Relaxed structures from a DFT study of one impact of a neutral 25 eV Ar atom on hydroxylated monoclinic HfO2(-111), with 2.3 terminal OH and 2.3 bridging OH per nm²; incident along the normal, on a line that passes 0.89 Å from O 1.8 Å below the top and 1.97 Å from O 1.3 Å below the top

They can include metastable forms, forms that only their symmetry keeps from distorting, and reference structures, such as a clean host or a free molecule. Many lattices were held, and may come from another functional. Learned potentials proposed many of the starting structures, and made any amorphous part.

A slab (12 H, 48 Hf and 102 O atoms), relaxed in r2SCAN with the first 39 atoms held:
162
Lattice="11.8704 0 0 -4.9449 11.0328 0 0 0 28.5" pbc="T T F"
H 5.751 0.775 2.004
H 0.148 4.439 2
H 6.411 8.122 2.001
O 6.536 0.742 2.556
O 0.933 4.409 2.553
O 7.196 8.091 2.554
H 7.313 2.317 2.789
H 1.708 5.995 2.787
H -3.897 9.674 2.787
O 7.827 3.063 3.194
O 2.221 6.74 3.193
O -3.384 10.418 3.194
O 10.59 0.437 3.717
O 4.985 4.115 3.717
O -0.62 7.793 3.717
O 4.18 0.523 3.891
O -1.425 4.201 3.891
O 4.84 7.878 3.891
O 1.743 1.992 4.309
Hf 9.5 2.307 4.263
O 8.008 5.67 4.308
Hf 3.895 5.984 4.263
O 2.403 9.348 4.307
Hf -1.71 9.662 4.263
Hf 6.26 0.164 4.485
O 8.253 0.694 4.528
Hf 3.756 2.563 4.468
Hf 0.655 3.841 4.484
O 2.648 4.372 4.528
Hf -1.849 6.241 4.467
Hf 6.92 7.519 4.484
O -2.957 8.05 4.527
Hf 4.416 9.918 4.467
Hf 0.508 0.409 4.787
Hf 6.774 4.087 4.787
Hf 1.168 7.764 4.787
O 5.817 2.115 5.188
O 0.213 5.793 5.187
O 6.478 9.47 5.187
O -0.558 2.246 5.378
O 5.707 5.924 5.378
O 0.102 9.601 5.378
O 8.51 3.207 5.735
O 2.905 6.885 5.734
O -2.7 10.562 5.735
O 3.709 2.793 6.441
O -1.896 6.47 6.44
O 4.369 10.148 6.44
O 6.626 0.154 6.824
O 1.02 3.831 6.825
O 7.286 7.509 6.825
O 0.204 0.299 6.948
O 6.469 3.976 6.948
O 0.864 7.654 6.948
Hf 5.486 1.982 7.314
Hf -0.119 5.659 7.313
Hf 6.146 9.337 7.313
O 4.21 0.402 7.554
Hf -0.268 2.288 7.582
O -1.395 4.08 7.555
Hf 5.997 5.965 7.582
O 4.871 7.757 7.554
Hf 0.392 9.643 7.582
O 9.632 1.669 7.731
O 4.027 5.347 7.731
O -1.578 9.025 7.731
Hf 8.518 3.49 7.758
Hf 2.913 7.168 7.758
Hf -2.692 10.846 7.758
Hf 8.387 0.097 8.019
Hf 2.781 3.774 8.02
Hf -2.824 7.452 8.019
O 1.772 1.791 8.366
O 8.037 5.469 8.366
O 2.432 9.146 8.366
O 7.233 1.955 8.55
O 1.628 5.632 8.55
O -3.977 9.31 8.55
O 4.515 2.89 8.897
O -1.089 6.568 8.897
O 5.176 10.246 8.897
O -0.291 2.587 9.618
O 5.974 6.265 9.617
O 0.37 9.943 9.617
O 8.86 3.521 9.966
O 3.255 7.199 9.966
O -2.351 10.877 9.966
O 8.057 0.012 10.145
O 2.451 3.689 10.146
O -3.154 7.367 10.145
Hf 1.443 1.706 10.493
Hf 7.708 5.384 10.493
Hf 2.103 9.061 10.493
O 0.198 0.132 10.788
Hf 7.575 1.987 10.765
O 6.463 3.809 10.788
Hf 1.969 5.665 10.764
O 0.858 7.487 10.787
Hf -3.636 9.342 10.764
Hf 4.492 3.19 10.931
Hf -1.113 6.867 10.93
Hf 5.152 10.544 10.93
O 5.618 1.398 10.96
O 0.012 5.075 10.96
O 6.278 8.753 10.959
Hf -1.263 3.498 11.2
Hf 5.002 7.175 11.2
Hf -0.603 10.853 11.2
O 9.625 1.498 11.57
O 4.02 5.176 11.57
O -1.585 8.854 11.57
O 3.202 1.649 11.684
O 9.467 5.327 11.684
O 3.862 9.004 11.684
O 0.522 2.687 12.076
O 6.787 6.364 12.076
O 1.182 10.042 12.076
O 7.581 2.271 12.788
O 1.976 5.949 12.788
O -3.63 9.626 12.788
O 4.785 3.226 13.144
O -0.82 6.904 13.144
O 5.445 10.581 13.144
O 10.275 3.371 13.317
O 4.67 7.048 13.317
O -0.935 10.726 13.317
Hf 9.327 1.385 13.734
Hf 3.722 5.063 13.734
Hf -1.883 8.74 13.734
O 1.58 1.104 14.02
Hf 3.574 1.631 14.049
Hf 0.472 2.915 14.047
O 7.845 4.781 14.02
Hf -2.031 5.309 14.049
Hf 6.738 6.592 14.047
O 2.24 8.459 14.02
Hf 4.234 8.986 14.05
Hf 1.133 10.27 14.047
O 2.487 3.483 14.23
O -3.118 7.16 14.23
O 3.148 10.838 14.23
Hf 6.59 3.171 14.268
Hf 0.984 6.849 14.268
Hf -4.621 10.526 14.268
O 5.656 1.273 14.645
O 0.051 4.95 14.645
O 6.316 8.628 14.646
O 11.106 1.367 14.82
O 5.501 5.044 14.82
O -0.104 8.722 14.82
O 8.271 2.41 15.318
O 2.666 6.087 15.317
O -2.939 9.764 15.317
H 8.793 3.16 15.732
H 3.188 6.838 15.732
H -2.417 10.515 15.732
O 3.308 1.047 15.984
O 9.573 4.725 15.984
O 3.969 8.402 15.984
H 4.101 1.014 16.54
H -1.505 4.692 16.54
H 4.761 8.37 16.541

A slab after an impact (12 H, 48 Hf and 102 O atoms), relaxed in r2SCAN with the first 39 atoms held:
162
Lattice="11.8704 0 0 -4.9449 11.0328 0 0 0 28.5" pbc="T T F"
H 5.751 0.775 2.004
H 0.148 4.439 2
H 6.411 8.122 2.001
O 6.536 0.742 2.556
O 0.933 4.409 2.553
O 7.196 8.091 2.554
H 7.313 2.317 2.789
H 1.708 5.995 2.787
H -3.897 9.674 2.787
O 7.827 3.063 3.194
O 2.221 6.74 3.193
O -3.384 10.418 3.194
O 10.59 0.437 3.717
O 4.985 4.115 3.717
O -0.62 7.793 3.717
O 4.18 0.523 3.891
O -1.425 4.201 3.891
O 4.84 7.878 3.891
O 1.743 1.992 4.309
Hf 9.5 2.307 4.263
O 8.008 5.67 4.308
Hf 3.895 5.984 4.263
O 2.403 9.348 4.307
Hf -1.71 9.662 4.263
Hf 6.26 0.164 4.485
O 8.253 0.694 4.528
Hf 3.756 2.563 4.468
Hf 0.655 3.841 4.484
O 2.648 4.372 4.528
Hf -1.849 6.241 4.467
Hf 6.92 7.519 4.484
O -2.957 8.05 4.527
Hf 4.416 9.918 4.467
Hf 0.508 0.409 4.787
Hf 6.774 4.087 4.787
Hf 1.168 7.764 4.787
O 5.817 2.115 5.188
O 0.213 5.793 5.187
O 6.478 9.47 5.187
O -0.558 2.245 5.381
O 5.708 5.922 5.383
O 0.104 9.603 5.379
O 8.513 3.209 5.738
O 2.907 6.883 5.739
O -2.699 10.562 5.734
O 3.711 2.798 6.445
O -1.898 6.468 6.439
O 4.369 10.146 6.444
O 6.63 0.162 6.836
O 1.023 3.834 6.825
O 7.289 7.509 6.827
O 0.866 7.655 6.95
O 0.207 0.299 6.953
O 6.473 3.975 6.953
Hf 5.483 1.99 7.322
Hf -0.109 5.659 7.314
Hf 6.145 9.335 7.316
O 4.212 0.404 7.553
Hf -0.267 2.292 7.588
O -1.391 4.08 7.555
Hf 6.002 5.965 7.592
O 4.878 7.75 7.563
Hf 0.398 9.644 7.579
O 9.633 1.669 7.738
O 4.036 5.345 7.74
O -1.576 9.026 7.736
Hf 8.524 3.496 7.759
Hf 2.916 7.161 7.769
Hf -2.689 10.851 7.756
Hf 8.389 0.096 8.029
Hf 2.776 3.784 8.035
Hf -2.822 7.447 8.017
O 1.771 1.802 8.365
O 8.04 5.47 8.372
O 2.445 9.142 8.367
O 7.242 1.969 8.567
O 1.63 5.636 8.554
O -3.973 9.309 8.554
O 4.505 2.884 8.911
O -1.093 6.564 8.889
O 5.172 10.23 8.906
O -0.293 2.599 9.625
O 5.995 6.272 9.641
O 0.393 9.968 9.602
O 8.88 3.559 9.991
O 3.269 7.196 9.983
O -2.351 10.905 9.954
O 8.063 0.018 10.155
O 2.446 3.71 10.161
O -3.152 7.356 10.158
Hf 1.449 1.717 10.483
Hf 7.72 5.394 10.51
Hf 2.12 9.066 10.491
O 0.196 0.135 10.776
Hf 7.582 2.009 10.772
O 6.468 3.821 10.774
Hf 1.959 5.685 10.836
O 0.863 7.498 10.76
Hf -3.633 9.356 10.752
Hf 4.493 3.217 10.947
Hf -1.097 6.895 10.914
Hf 5.16 10.537 10.939
O 5.639 1.423 10.983
O -0.003 5.083 10.969
O 6.291 8.736 10.985
Hf -1.256 3.499 11.23
Hf 5.004 7.164 11.225
Hf -0.591 10.883 11.167
O -1.584 8.897 11.509
O 9.617 1.493 11.576
O 4.009 5.192 11.595
O 3.209 1.677 11.674
O 3.868 9.002 11.696
O -2.394 5.352 11.789
O 1.183 10.04 12.05
O 0.506 2.662 12.068
O 6.779 6.272 12.136
O 7.629 2.406 12.805
O 1.962 5.98 12.848
O -3.61 9.676 12.768
O -0.735 6.999 13.042
O 4.808 3.258 13.15
O 5.458 10.578 13.148
O 4.679 7.061 13.348
O -0.911 10.772 13.265
O 10.243 3.356 13.362
Hf 9.356 1.386 13.725
Hf -1.849 8.8 13.669
Hf 3.687 5.095 13.758
O 1.61 1.08 14.022
Hf 3.597 1.657 14.039
Hf 0.485 2.873 14.032
Hf -1.922 5.433 13.965
O -3.115 7.228 14.036
Hf 1.146 10.297 14.014
Hf 6.77 6.617 14.087
O 2.212 8.462 14.054
Hf 4.207 8.983 14.054
O 2.505 3.474 14.239
O 3.145 10.854 14.159
Hf 6.61 3.205 14.302
Hf -4.604 10.517 14.271
O 0.091 4.835 14.429
Hf 0.874 6.869 14.431
O 8.016 4.848 14.453
O 5.683 1.33 14.639
O 6.337 8.62 14.661
O 11.111 1.337 14.839
O 5.531 5.046 14.8
O -0.107 8.839 14.804
O -2.91 9.748 15.307
O 8.236 2.282 15.39
O 2.641 6.095 15.389
O -1.013 6.473 15.667
H -2.384 10.502 15.713
H 3.159 6.846 15.794
H 8.76 2.887 15.938
O 3.342 1.031 15.966
O 3.974 8.476 16.007
H -1.45 7.24 16.074
H 4.138 1.008 16.515
H 4.78 8.46 16.544

A slab after an impact (12 H, 48 Hf and 102 O atoms), relaxed in r2SCAN with the first 39 atoms held:
162
Lattice="11.8704 0 0 -4.9449 11.0328 0 0 0 28.5" pbc="T T F"
H 5.751 0.775 2.004
H 0.148 4.439 2
H 6.411 8.122 2.001
O 6.536 0.742 2.556
O 0.933 4.409 2.553
O 7.196 8.091 2.554
H 7.313 2.317 2.789
H 1.708 5.995 2.787
H -3.897 9.674 2.787
O 7.827 3.063 3.194
O 2.221 6.74 3.193
O -3.384 10.418 3.194
O 10.59 0.437 3.717
O 4.985 4.115 3.717
O -0.62 7.793 3.717
O 4.18 0.523 3.891
O -1.425 4.201 3.891
O 4.84 7.878 3.891
O 1.743 1.992 4.309
Hf 9.5 2.307 4.263
O 8.008 5.67 4.308
Hf 3.895 5.984 4.263
O 2.403 9.348 4.307
Hf -1.71 9.662 4.263
Hf 6.26 0.164 4.485
O 8.253 0.694 4.528
Hf 3.756 2.563 4.468
Hf 0.655 3.841 4.484
O 2.648 4.372 4.528
Hf -1.849 6.241 4.467
Hf 6.92 7.519 4.484
O -2.957 8.05 4.527
Hf 4.416 9.918 4.467
Hf 0.508 0.409 4.787
Hf 6.774 4.087 4.787
Hf 1.168 7.764 4.787
O 5.817 2.115 5.188
O 0.213 5.793 5.187
O 6.478 9.47 5.187
O -0.558 2.245 5.381
O 5.708 5.923 5.383
O 0.104 9.603 5.379
O 8.512 3.209 5.737
O 2.908 6.884 5.738
O -2.699 10.562 5.734
O 3.71 2.798 6.445
O -1.897 6.47 6.441
O 4.371 10.147 6.443
O 6.629 0.163 6.837
O 1.023 3.834 6.826
O 7.29 7.509 6.824
O 0.866 7.655 6.95
O 0.207 0.298 6.954
O 6.474 3.978 6.952
Hf 5.481 1.99 7.322
Hf -0.112 5.661 7.317
Hf 6.147 9.334 7.316
O 4.211 0.404 7.551
Hf -0.266 2.292 7.587
O -1.391 4.081 7.555
Hf 6.002 5.966 7.591
O 4.877 7.751 7.561
Hf 0.396 9.645 7.581
O 9.634 1.671 7.738
O 4.035 5.345 7.74
O -1.576 9.025 7.735
Hf 8.524 3.498 7.758
Hf 2.915 7.162 7.767
Hf -2.69 10.848 7.757
Hf 8.39 0.098 8.026
Hf 2.776 3.784 8.035
Hf -2.822 7.448 8.02
O 1.772 1.8 8.366
O 8.039 5.473 8.37
O 2.445 9.144 8.365
O 7.241 1.972 8.565
O 1.629 5.638 8.554
O -3.974 9.307 8.555
O 4.504 2.884 8.911
O -1.095 6.565 8.896
O 5.173 10.23 8.905
O -0.293 2.602 9.623
O 5.995 6.279 9.638
O 0.388 9.964 9.605
O 8.878 3.561 9.988
O 3.266 7.194 9.982
O -2.349 10.898 9.957
O 8.063 0.022 10.149
O 2.444 3.712 10.16
O -3.15 7.361 10.162
Hf 1.449 1.715 10.484
Hf 7.716 5.396 10.51
Hf 2.121 9.067 10.485
O 0.197 0.135 10.778
Hf 7.579 2.011 10.767
O 6.465 3.823 10.77
Hf 1.958 5.685 10.832
O 0.862 7.502 10.768
Hf -3.628 9.355 10.765
Hf 4.492 3.216 10.946
Hf -1.101 6.9 10.925
Hf 5.159 10.539 10.937
O 5.637 1.425 10.983
O -0.004 5.086 10.97
O 6.293 8.737 10.99
Hf -1.257 3.501 11.224
Hf 5.002 7.167 11.223
Hf -0.594 10.88 11.176
O -1.581 8.894 11.543
O 9.618 1.497 11.574
O 4.004 5.191 11.597
O 3.208 1.679 11.672
O 3.868 9.006 11.692
O -2.396 5.35 11.787
O 1.201 10.057 12.043
O 0.505 2.664 12.067
O 6.767 6.268 12.132
O 7.638 2.417 12.796
O 1.958 5.98 12.846
O -3.608 9.686 12.775
O -0.748 6.98 13.065
O 5.444 10.586 13.147
O 4.813 3.256 13.155
O 4.676 7.065 13.346
O -0.903 10.785 13.27
O 10.243 3.357 13.358
Hf 9.363 1.402 13.722
Hf -1.862 8.789 13.719
Hf 3.688 5.096 13.76
O 1.619 1.085 14.022
Hf 3.602 1.656 14.05
Hf 0.49 2.872 14.032
Hf -1.937 5.42 13.966
O -3.137 7.223 14.006
O 2.228 8.465 14.041
Hf 1.153 10.303 14.003
Hf 6.762 6.622 14.083
Hf 4.215 8.987 14.06
O 2.51 3.477 14.238
O 3.16 10.862 14.239
Hf 6.616 3.222 14.293
Hf -4.605 10.527 14.272
O 8.004 4.842 14.431
Hf 0.881 6.882 14.407
O 0.093 4.822 14.456
O 5.694 1.331 14.663
O 6.331 8.628 14.657
O 11.118 1.334 14.831
O 5.521 5.055 14.807
O -0.079 8.852 14.761
O -2.926 9.763 15.318
O 8.217 2.295 15.397
O 2.628 6.105 15.389
O -1.084 6.587 15.634
H -2.399 10.511 15.732
H 3.15 6.856 15.79
H 7.9 1.516 15.885
O 3.341 1.042 15.98
O 3.979 8.457 16.012
H -0.935 6.051 16.429
H 4.146 0.996 16.516
H 4.797 8.406 16.529
